the (31-44) twin interface in Ti (hcp) was studied in RPBE (remark: the same calculation in r2SCAN missed its lab check; may depend on the cell's size), where its grain boundary energy equals 0.770 J/m².